Simulation summary

Formula  Space group  Theory  Cell parameter a [Å]  Cell length b [Å]  c-axis lattice parameter [Å]
monoclinic Al6 N8 Si1 Zn1  Pm  DFT (PBE)  5.024  6.296  5.385